Relaxed structures from a DFT study of these cases:
- an O vacancy with added Cl near the interface of orthorhombic HfO2(100) on amorphous SiO2
- an O vacancy near the interface of orthorhombic HfO2(100) on amorphous SiO2

They can include metastable forms and reference structures, such as a clean host or a free molecule. Learned potentials proposed many of the starting structures, and made any amorphous part.

A periodic cell (ClHf50O173Si37, charge +2, net moment 1 μB), relaxed in r2SCAN:
261
Lattice="11.2608 0 0 0.0512 11.2991 0 0 0 25.829" pbc="T T T"
O 9.626 7.986 0.002
O 11.148 10.242 0.023
O 6.7 1.082 0.123
O 2.846 6.031 0.157
O 4.914 7.667 0.204
O 9.264 1.895 0.282
O 0.31 6.756 0.326
O 7.221 8.844 0.269
O 4.845 4.134 0.425
O 2.436 10.928 0.384
Hf 2.415 1.841 0.92
Hf 9.07 4.104 0.918
Hf 1.073 4.945 0.905
Hf 3.535 9.303 1.065
Hf 4.61 5.889 1.239
Hf 11.25 8.583 1.157
Hf 6.805 10.695 1.228
Hf 5.884 2.782 1.33
Hf 10.428 0.612 1.412
Hf 8.193 7.38 1.388
O 8.758 10.692 1.744
O 4.231 1.58 1.776
O 10.863 3.678 1.825
O 6.543 6.176 1.863
O 1.845 8.416 1.889
O 0.953 1.089 2.45
O 7.684 3.311 2.401
O 2.028 3.396 2.419
O 5.336 10.051 2.393
O 9.904 7.894 2.54
O 8.86 5.58 2.563
O 4.156 7.885 2.631
O 6.482 1.008 2.707
O 3.265 5.565 2.658
O 11.007 10.185 2.657
O 0.739 6.086 2.946
O 7.493 8.6 3.006
O 3.027 10.661 3.018
O 9.778 1.606 3.115
O 5.313 3.935 3.053
Hf 4.608 0.504 3.572
Hf 0.278 2.833 3.577
Hf 7.033 5.081 3.606
Hf 2.419 7.285 3.575
Hf 9.246 9.652 3.675
Hf 5.637 8.546 3.929
Hf 1.269 10.832 3.95
Hf 7.934 1.797 3.983
Hf 3.433 4.042 3.978
Hf 10.274 6.268 3.978
O 3.477 1.937 4.452
O 10.303 4.202 4.509
O 5.81 6.478 4.474
O 1.259 8.738 4.495
O 8.072 11.039 4.519
O 0.513 1.28 5.031
O 7.288 3.542 5.043
O 9.54 8.066 5.036
O 5.052 10.303 5.003
O 2.745 5.79 5.097
O 1.672 3.527 5.194
O 8.435 5.796 5.19
O 3.934 8.034 5.233
O 10.669 10.334 5.229
O 6.151 1.28 5.282
O 4.662 4.228 5.718
O 0.161 6.489 5.724
O 6.924 8.773 5.686
O 2.446 11.025 5.722
O 9.124 1.996 5.766
Hf 2.305 1.782 6.231
Hf 9.086 4.057 6.238
Hf 4.568 6.305 6.226
Hf 0.085 8.588 6.213
Hf 6.834 10.834 6.229
Hf 8.095 7.383 6.543
Hf 10.342 0.609 6.572
Hf 5.865 2.855 6.597
Hf 1.372 5.101 6.606
Hf 3.645 9.62 6.565
O 6.405 6.197 7.113
O 1.922 8.473 7.109
O 4.131 1.726 7.157
O 10.896 3.932 7.167
O 8.646 10.769 7.169
O 0.843 1.12 7.625
O 9.869 7.924 7.627
O 5.405 10.176 7.617
O 7.635 3.41 7.702
O 3.163 5.614 7.652
O 8.769 5.643 7.811
O 4.275 7.926 7.849
O 11.038 10.15 7.767
O 6.525 1.123 7.921
O 1.997 3.356 7.866
O 0.776 6.215 8.34
O 7.507 8.502 8.339
O 3.076 10.736 8.345
O 9.74 1.706 8.449
O 5.295 3.92 8.401
Hf 2.492 7.406 8.819
Hf 9.218 9.671 8.807
Hf 4.725 0.603 8.865
Hf 0.191 2.845 8.88
Hf 6.946 5.192 8.865
Hf 10.174 6.385 9.132
Hf 1.234 10.797 9.13
Hf 3.473 3.996 9.214
Hf 5.695 8.627 9.249
Hf 7.875 1.931 9.284
O 5.68 6.548 9.705
O 1.242 8.738 9.666
O 3.527 1.926 9.872
O 10.377 4.33 9.867
O 8.3 11.205 10.021
O 0.542 1.22 10.209
O 2.745 5.771 10.165
O 9.529 8.113 10.22
O 5.151 10.395 10.203
O 10.7 10.316 10.252
O 7.269 3.696 10.391
O 8.405 5.908 10.373
O 6.145 1.421 10.55
O 1.652 3.471 10.504
O 3.85 8.123 10.562
O 4.574 4.248 11.037
O 0.049 6.55 10.976
O 6.993 8.924 10.974
O 9.091 2.223 11.13
O 2.387 10.878 11.058
Hf 4.438 6.334 11.427
Hf 0.039 8.613 11.385
Hf 9.944 0.462 11.463
Hf 2.265 1.585 11.453
Hf 9.038 4.249 11.495
Hf 1.275 5.151 11.537
Hf 6.641 10.911 11.568
Hf 8.185 7.466 11.818
Hf 5.94 3.041 12.058
O 6.35 6.264 12.149
Hf 3.331 9.46 12.246
O 1.686 8.403 12.359
O 10.905 4.068 12.505
O 2.696 6.008 12.726
O 10.374 10.174 12.723
O 8.382 11.287 12.704
O 3.603 1.22 12.879
O 9.899 7.913 12.927
O 8.755 5.724 12.965
O 5.132 10.395 13.006
Cl 0.463 1.097 13.104
O 6.17 1.247 13.072
O 7.513 3.723 13.218
O 4.583 7.61 13.2
O 1.969 3.541 13.296
O 7.256 8.188 13.507
O 4.693 3.544 13.56
Si 6.085 7.121 13.581
Si 4.827 0.56 13.74
Si 0.441 3.967 13.914
Si 10.118 9.149 13.982
O 2.771 9.954 14.131
Si 7.836 5.067 14.162
O 0.734 5.542 14.264
Si 2.273 6.173 14.34
Si 3.322 3.635 14.351
O 6.502 5.92 14.624
O 0.272 8.999 14.693
O 11.095 3 14.975
O 3.186 5.077 15.081
O 2.359 7.541 15.118
Si 1.839 9.084 15.106
O 9.018 9.495 15.093
O 4.762 0.751 15.353
O 2.912 2.494 15.421
O 8.777 4.984 15.469
O 0.381 0.449 15.944
Si 11.073 1.93 16.201
Si 4.112 1.903 16.345
O 9.504 1.748 16.521
O 5.07 3.215 16.524
O 9.558 7.367 16.452
Si 9.144 8.936 16.63
O 1.754 9.638 16.633
Si 9.414 5.785 16.756
O 10.805 5.045 17.129
Si 0.519 10.583 17.098
O 7.488 3.164 17.32
O 10.367 9.776 17.297
O 0.614 2.685 17.377
O 7.732 9.1 17.431
O 3.651 1.448 17.83
Si 8.683 2.232 17.825
Si 6.023 3.635 17.769
O 8.576 5.613 18.098
Si 11.074 3.832 18.193
O 6.051 5.201 18.201
O 0.773 0.075 18.472
O 8.083 0.942 18.567
O 9.711 3.112 18.732
Si 7.028 8.912 18.911
O 5.554 2.747 19.029
Si 7.311 5.838 19.047
O 5.41 9.034 19.149
Si 4.225 1.874 19.317
O 0.715 4.309 19.404
O 7.306 7.402 19.373
O 1.279 6.901 19.678
Si 8.396 0.128 19.925
O 7.717 9.994 19.889
Si 0.299 10.949 19.942
O 0.527 9.367 19.985
O 4.66 0.547 20.1
O 10.011 11.242 20.102
O 3.279 2.704 20.358
O 7.492 5.061 20.444
Si 1.186 5.455 20.4
O 3.046 8.764 20.411
Si 1.516 8.252 20.544
Si 4.652 8.79 20.585
O 2.655 5.152 20.964
O 1.002 0.458 21.1
O 7.919 1.024 21.154
O 5.101 4.367 21.177
O 5.144 7.43 21.32
Si 3.587 3.932 21.411
Si 4.679 0.188 21.685
Si 6.585 4.641 21.712
O 0.172 5.538 21.66
O 5.075 9.921 21.67
O 1.017 7.98 22.07
O 7.211 3.305 22.341
O 3.262 0.436 22.36
Si 7.217 1.704 22.399
Si 1.692 0.672 22.524
O 5.729 1.092 22.515
O 6.473 5.8 22.84
Si 0.416 6.656 22.805
Si 5.432 7.041 22.865
O 3.412 3.679 23.011
O 1.407 2.151 23.125
O 4.056 6.713 23.638
O 1.224 10.896 23.636
O 8.087 1.374 23.737
O 10.314 6.784 23.656
O 6.147 8.248 23.708
O 1.573 6.244 23.844
Si 2.536 2.852 24.091
Si 2.787 6.974 24.634
O 3.332 1.742 24.941
Si 7.903 1.912 25.221
Si 10.121 6.434 25.234
O 2.608 8.499 25.154
Si 5.854 8.697 25.208
Si 1.139 11.077 25.216
O 1.884 3.579 25.455
O 10.622 4.775 25.473
O 7.412 3.414 25.59
O 5.185 10.12 25.608
O 0.588 1.247 25.752
O 8.584 5.885 25.794

A periodic cell (ClHf50O173Si37, charge +2, net moment 1 μB), relaxed in r2SCAN:
261
Lattice="11.2608 0 0 0.0512 11.2991 0 0 0 25.829" pbc="T T T"
O 11.153 10.242 0.025
O 6.696 1.078 0.115
O 2.832 6.032 0.191
O 4.909 7.665 0.209
O 9.263 1.892 0.281
O 0.296 6.752 0.333
O 7.215 8.843 0.255
O 4.846 4.139 0.418
O 2.44 10.931 0.392
Hf 2.413 1.846 0.917
Hf 9.065 4.102 0.912
Hf 1.062 4.939 0.904
Hf 3.534 9.303 1.069
Hf 4.61 5.887 1.248
Hf 11.245 8.582 1.156
Hf 6.805 10.693 1.221
Hf 5.883 2.782 1.321
Hf 10.427 0.611 1.412
Hf 8.189 7.386 1.381
O 8.759 10.692 1.731
O 4.229 1.586 1.768
O 10.854 3.676 1.826
O 6.543 6.182 1.863
O 1.837 8.422 1.892
O 7.681 3.314 2.393
O 2.023 3.405 2.41
O 5.329 10.058 2.384
O 0.953 1.091 2.452
O 9.898 7.895 2.533
O 8.859 5.582 2.558
O 4.15 7.891 2.628
O 6.483 1.012 2.692
O 3.275 5.572 2.676
O 10.999 10.188 2.667
O 0.738 6.086 2.946
O 5.313 3.938 3.046
O 7.488 8.615 2.99
O 3.023 10.661 3.024
O 9.777 1.607 3.113
Hf 4.606 0.513 3.565
Hf 0.277 2.832 3.576
Hf 7.033 5.084 3.601
Hf 2.414 7.291 3.576
Hf 9.242 9.652 3.675
Hf 5.632 8.557 3.92
Hf 7.932 1.8 3.972
Hf 3.43 4.044 3.98
Hf 10.271 6.271 3.973
Hf 1.265 10.832 3.954
O 3.462 1.941 4.439
O 10.303 4.202 4.507
O 5.811 6.487 4.467
O 1.249 8.736 4.498
O 8.069 11.045 4.498
O 0.503 1.286 5.04
O 7.29 3.545 5.037
O 9.538 8.069 5.021
O 5.045 10.31 4.991
O 2.736 5.798 5.104
O 1.667 3.535 5.191
O 8.434 5.797 5.183
O 3.927 8.041 5.22
O 6.146 1.287 5.253
O 10.682 10.331 5.265
O 4.66 4.238 5.71
O 0.151 6.494 5.728
O 6.921 8.782 5.665
O 2.436 11.034 5.717
O 9.12 1.992 5.769
Hf 2.296 1.788 6.229
Hf 9.085 4.056 6.232
Hf 4.573 6.313 6.21
Hf 0.074 8.588 6.232
Hf 6.837 10.844 6.213
Hf 8.096 7.397 6.527
Hf 10.335 0.61 6.594
Hf 5.872 2.857 6.583
Hf 1.368 5.109 6.602
Hf 3.63 9.63 6.55
O 4.129 1.729 7.119
O 6.405 6.208 7.108
O 1.908 8.48 7.108
O 8.658 10.744 7.116
O 10.893 3.944 7.171
O 9.865 7.925 7.602
O 5.394 10.183 7.59
O 0.849 1.129 7.654
O 7.64 3.418 7.701
O 3.163 5.627 7.652
O 8.765 5.647 7.8
O 4.265 7.927 7.818
O 6.513 1.153 7.875
O 1.994 3.375 7.855
O 11.002 10.187 7.891
O 7.51 8.503 8.308
O 3.048 10.747 8.331
O 5.304 3.929 8.386
O 0.778 6.231 8.357
O 9.746 1.714 8.453
Hf 4.726 0.607 8.828
Hf 2.507 7.414 8.805
Hf 9.164 9.71 8.844
Hf 0.19 2.852 8.88
Hf 6.948 5.196 8.858
Hf 10.155 6.386 9.101
Hf 3.482 4.03 9.181
Hf 5.689 8.631 9.208
Hf 1.238 10.837 9.197
Hf 7.879 1.92 9.277
O 5.645 6.525 9.678
O 1.266 8.77 9.661
O 3.536 1.96 9.778
O 8.088 11.184 9.768
O 10.363 4.331 9.859
O 2.739 5.79 10.17
O 9.579 8.127 10.164
O 5.137 10.395 10.162
O 0.572 1.27 10.282
O 7.287 3.711 10.411
O 8.403 5.958 10.376
O 6.104 1.465 10.533
O 1.685 3.49 10.481
O 3.853 8.122 10.541
O 10.737 10.364 10.541
O 6.924 8.876 10.888
O 4.567 4.244 11.04
O 11.271 6.519 11.033
O 2.525 10.936 11.041
O 9.095 2.196 11.158
Hf 0.12 8.535 11.346
Hf 2.388 1.648 11.417
Hf 4.464 6.341 11.415
Hf 9.03 4.299 11.494
Hf 1.297 5.133 11.539
Hf 6.637 10.944 11.489
Hf 10.123 0.599 11.725
Hf 8.211 7.613 11.795
Hf 5.947 3.058 12.074
O 6.382 6.338 12.135
O 8.531 10.802 12.076
Hf 3.409 9.47 12.236
O 1.729 8.448 12.365
O 10.914 3.951 12.467
O 2.697 6.029 12.717
O 3.866 1.445 12.762
O 9.843 8.597 12.782
O 8.868 5.901 12.972
O 5.152 10.482 12.976
O 6.366 1.269 13.082
Cl 0.871 0.843 13.188
O 7.573 3.874 13.172
O 4.592 7.667 13.178
O 2.011 3.537 13.258
Si 6.11 7.21 13.549
O 7.247 8.312 13.455
O 4.775 3.708 13.607
O 9.836 11.166 13.632
Si 4.97 0.658 13.704
Si 0.457 3.897 13.872
Si 7.909 5.207 14.138
Si 9.976 9.598 14.093
O 2.836 9.966 14.118
O 0.691 5.493 14.173
Si 3.366 3.703 14.34
Si 2.203 6.19 14.305
O 6.576 6.051 14.615
O 0.23 9.324 14.553
O 11.134 2.892 14.91
O 2.151 7.577 15.034
Si 1.783 9.165 15.027
O 3.119 5.126 15.087
O 4.84 0.836 15.311
O 8.914 9.392 15.262
O 2.965 2.533 15.384
O 8.805 5.039 15.471
O 0.372 0.419 15.995
Si 11.058 1.895 16.196
Si 4.159 1.954 16.324
O 9.484 1.753 16.506
O 5.08 3.285 16.545
O 9.688 7.332 16.571
O 1.748 9.61 16.592
Si 9.444 5.76 16.805
Si 9.185 8.863 16.763
O 10.805 4.962 17.147
Si 0.553 10.553 17.137
O 7.501 3.187 17.329
O 0.609 2.638 17.373
O 10.406 9.753 17.365
O 7.789 8.994 17.585
O 3.693 1.457 17.794
Si 8.664 2.208 17.822
Si 6.042 3.665 17.797
O 8.595 5.613 18.146
Si 11.071 3.761 18.219
O 6.08 5.22 18.265
O 0.867 0.009 18.514
O 8.03 0.917 18.543
O 9.707 3.045 18.753
O 5.577 2.741 19.033
Si 7.048 8.858 19.038
Si 7.35 5.817 19.128
O 5.421 8.956 19.187
Si 4.246 1.864 19.297
O 0.702 4.239 19.435
O 7.35 7.364 19.552
O 1.197 6.854 19.676
Si 8.38 0.137 19.918
O 0.465 9.331 20.046
O 7.676 10.014 19.979
Si 0.291 10.918 19.955
O 10.002 11.244 20.003
O 4.67 0.529 20.075
O 3.291 2.696 20.328
O 3.002 8.699 20.346
Si 1.164 5.409 20.409
O 7.527 4.98 20.491
Si 1.474 8.202 20.539
Si 4.598 8.73 20.587
O 2.655 5.141 20.936
O 0.945 0.439 21.132
O 7.977 1.083 21.14
O 5.1 4.362 21.173
O 5.078 7.383 21.345
Si 3.585 3.921 21.391
Si 4.661 0.159 21.66
Si 6.576 4.608 21.746
O 0.177 5.476 21.692
O 4.975 9.879 21.666
O 1.039 7.919 22.08
O 3.252 0.486 22.32
Si 7.224 1.669 22.405
O 7.15 3.269 22.412
Si 1.68 0.675 22.529
O 5.763 0.995 22.491
Si 0.42 6.609 22.823
O 6.464 5.785 22.853
Si 5.408 7.012 22.884
O 3.396 3.664 22.988
O 1.383 2.15 23.131
O 1.252 10.886 23.645
O 8.097 1.337 23.741
O 4.047 6.672 23.676
O 10.311 6.769 23.655
O 6.12 8.237 23.703
O 1.565 6.207 23.876
Si 2.524 2.851 24.083
Si 2.775 6.959 24.658
O 3.323 1.742 24.932
Si 7.905 1.902 25.217
Si 10.112 6.432 25.235
O 2.597 8.489 25.158
Si 5.843 8.693 25.204
Si 1.147 11.075 25.223
O 1.881 3.582 25.448
O 10.614 4.77 25.47
O 7.414 3.406 25.579
O 5.176 10.117 25.602
O 0.589 1.246 25.751
O 8.576 5.885 25.792
O 9.621 7.987 25.821

A periodic cell (ClHf50O173Si37, net moment 1 μB), relaxed in r2SCAN:
261
Lattice="11.2608 0 0 0.0512 11.2991 0 0 0 25.829" pbc="T T T"
O 11.151 10.226 0.016
O 6.702 1.066 0.095
O 2.862 6.019 0.142
O 4.917 7.646 0.211
O 9.264 1.881 0.262
O 0.328 6.758 0.314
O 7.222 8.843 0.275
O 4.857 4.143 0.396
O 2.435 10.922 0.385
Hf 2.397 1.834 0.939
Hf 9.064 4.101 0.919
Hf 1.082 4.95 0.937
Hf 3.531 9.298 1.092
Hf 11.239 8.575 1.17
Hf 6.794 10.697 1.24
Hf 5.87 2.779 1.315
Hf 4.603 5.871 1.27
Hf 10.414 0.603 1.419
Hf 8.187 7.37 1.39
O 8.746 10.691 1.733
O 4.216 1.587 1.78
O 10.854 3.67 1.82
O 6.542 6.172 1.851
O 1.836 8.41 1.883
O 7.66 3.306 2.382
O 2.004 3.38 2.416
O 5.314 10.042 2.393
O 0.934 1.078 2.455
O 9.886 7.888 2.54
O 3.197 5.551 2.637
O 8.847 5.571 2.553
O 4.138 7.865 2.633
O 6.461 1.006 2.685
O 10.985 10.179 2.657
O 0.705 6.084 2.936
O 5.278 3.969 3.011
O 7.474 8.594 2.996
O 3.005 10.654 3.022
O 9.754 1.603 3.102
Hf 4.593 0.503 3.592
Hf 0.25 2.825 3.594
Hf 7.017 5.079 3.614
Hf 2.4 7.283 3.598
Hf 9.227 9.641 3.696
Hf 5.62 8.54 3.947
Hf 7.909 1.788 3.988
Hf 3.403 4.038 3.989
Hf 10.249 6.262 3.997
Hf 1.245 10.821 3.971
O 3.448 1.935 4.452
O 10.272 4.191 4.5
O 5.776 6.468 4.455
O 1.226 8.729 4.488
O 8.032 11.029 4.497
O 0.479 1.276 5.046
O 7.252 3.531 5.022
O 9.509 8.057 5.037
O 5.014 10.293 5.002
O 2.715 5.782 5.092
O 6.108 1.269 5.247
O 1.64 3.523 5.181
O 8.411 5.783 5.186
O 3.901 8.027 5.223
O 10.65 10.322 5.233
O 9.091 1.98 5.749
O 4.631 4.22 5.698
O 0.136 6.479 5.717
O 6.892 8.758 5.676
O 2.405 11.02 5.728
Hf 4.532 6.301 6.24
Hf 0.048 8.583 6.249
Hf 6.797 10.827 6.241
Hf 2.259 1.783 6.259
Hf 9.05 4.046 6.258
Hf 10.306 0.598 6.609
Hf 5.819 2.837 6.603
Hf 1.331 5.09 6.628
Hf 8.07 7.376 6.574
Hf 3.584 9.608 6.593
O 6.376 6.182 7.088
O 1.883 8.437 7.099
O 8.628 10.728 7.125
O 4.083 1.702 7.156
O 10.868 3.912 7.155
O 9.851 7.901 7.629
O 5.352 10.159 7.606
O 0.819 1.112 7.679
O 7.591 3.394 7.671
O 3.128 5.594 7.654
O 1.969 3.338 7.841
O 8.736 5.634 7.816
O 4.218 7.893 7.82
O 11.01 10.151 7.797
O 6.473 1.096 7.853
O 0.737 6.191 8.343
O 7.475 8.478 8.322
O 9.712 1.677 8.4
O 5.242 3.892 8.376
O 3.006 10.721 8.368
Hf 9.194 9.663 8.836
Hf 4.696 0.584 8.877
Hf 0.147 2.824 8.911
Hf 6.91 5.174 8.873
Hf 2.453 7.38 8.857
Hf 3.418 4.019 9.23
Hf 10.147 6.358 9.193
Hf 5.638 8.587 9.233
Hf 1.177 10.82 9.236
Hf 7.843 1.887 9.266
O 5.596 6.489 9.648
O 1.201 8.734 9.646
O 10.246 4.284 9.816
O 3.471 1.905 9.92
O 8.164 11.169 9.874
O 2.702 5.756 10.188
O 9.531 8.098 10.221
O 5.074 10.356 10.174
O 7.211 3.682 10.347
O 10.621 10.317 10.312
O 0.507 1.255 10.367
O 1.574 3.507 10.398
O 8.353 5.919 10.401
O 6.073 1.396 10.475
O 3.808 8.111 10.524
O 6.821 8.769 10.922
O 8.984 2.146 11.017
O 4.555 4.222 11.024
O 0.041 6.484 11.023
O 2.247 10.835 11.129
Hf 4.397 6.332 11.408
Hf 0.088 8.617 11.403
Hf 2.252 1.642 11.478
Hf 8.954 4.204 11.472
Hf 6.6 10.816 11.534
Hf 9.697 0.333 11.664
Hf 1.235 5.029 11.689
Hf 8.17 7.548 11.859
Hf 5.899 2.981 12.022
O 6.317 6.295 12.12
O 1.738 8.276 12.347
Hf 3.29 9.465 12.309
O 8.359 10.463 12.318
O 10.815 3.928 12.433
O 2.77 5.894 12.739
O 3.546 0.935 12.897
O 2.183 3.239 12.877
O 9.884 8.154 12.878
O 10.968 10.353 12.854
O 6.163 1.15 12.982
O 8.745 5.767 12.995
O 5.178 10.262 13.041
O 7.431 3.784 13.151
O 4.527 7.623 13.168
Si 6.019 7.129 13.549
O 4.706 3.356 13.565
O 7.224 8.156 13.571
Si 4.867 0.449 13.719
Cl 9.425 1.483 13.775
O 0.7 5.478 13.942
Si 10.286 9.336 13.951
Si 10.936 4.131 14.084
Si 7.737 5.109 14.127
Si 3.217 3.387 14.164
O 2.765 9.777 14.228
Si 2.243 6.003 14.307
O 6.361 5.897 14.578
O 0.408 2.896 14.822
O 0.274 8.788 14.805
O 2.987 4.777 15.005
O 9.134 9.629 15.05
O 2.343 7.324 15.184
Si 1.841 8.89 15.19
O 4.894 0.655 15.339
O 2.98 2.289 15.343
O 8.549 5.052 15.535
O 0.547 0.405 15.944
Si 0.095 1.947 16.105
Si 4.211 1.83 16.278
O 9.506 7.394 16.43
O 9.774 1.905 16.489
O 5.191 3.125 16.492
Si 9.177 8.994 16.552
Si 9.377 5.81 16.722
O 1.761 9.506 16.711
O 10.79 5.01 16.932
Si 0.572 10.547 17.104
O 0.813 2.748 17.329
O 7.751 9.179 17.35
O 10.392 9.784 17.305
O 7.623 3.083 17.353
Si 6.139 3.55 17.733
O 3.738 1.417 17.79
Si 8.905 2.24 17.796
Si 11.194 3.881 18.073
O 6.171 5.128 18.144
O 8.714 5.607 18.163
O 0.762 0.087 18.475
O 8.388 0.895 18.513
O 9.887 3.148 18.727
Si 7.081 8.95 18.833
O 5.635 2.702 19.017
Si 7.375 5.835 19.007
O 0.808 4.493 19.245
O 7.306 7.415 19.234
O 5.475 9.104 19.154
Si 4.279 1.858 19.277
O 1.472 6.982 19.698
O 7.826 9.988 19.827
Si 8.513 0.117 19.918
O 0.625 9.393 20.006
Si 0.371 10.969 19.97
O 4.657 0.532 20.097
O 3.341 2.705 20.323
O 10.096 11.222 20.295
Si 1.273 5.52 20.356
O 7.52 5.145 20.451
O 3.147 8.875 20.509
Si 1.631 8.315 20.596
Si 4.762 8.857 20.609
O 2.694 5.123 20.977
O 1.135 0.484 21.082
O 7.902 1.037 21.078
O 5.15 4.355 21.169
O 5.225 7.473 21.32
Si 3.637 3.908 21.406
O 0.216 5.604 21.585
Si 4.735 0.22 21.689
Si 6.628 4.668 21.702
O 5.236 9.978 21.689
O 1.079 8.012 22.099
O 7.312 3.342 22.293
O 3.331 0.394 22.415
Si 7.265 1.741 22.352
Si 1.761 0.669 22.542
O 5.75 1.2 22.474
O 6.488 5.803 22.85
Si 0.454 6.668 22.79
Si 5.459 7.053 22.871
O 3.467 3.655 23.009
O 1.464 2.15 23.127
O 4.066 6.728 23.607
O 10.349 6.77 23.642
O 1.239 10.901 23.634
O 8.103 1.383 23.702
O 6.165 8.248 23.729
O 1.603 6.225 23.822
Si 2.579 2.857 24.112
Si 2.806 6.97 24.63
O 3.359 1.745 24.966
O 2.624 8.493 25.145
Si 7.905 1.902 25.201
Si 10.138 6.426 25.23
Si 5.851 8.687 25.23
Si 1.14 11.068 25.221
O 1.898 3.579 25.461
O 10.633 4.773 25.48
O 7.415 3.404 25.566
O 5.176 10.109 25.616
O 0.585 1.238 25.748
O 8.591 5.877 25.779
O 9.631 7.973 25.822
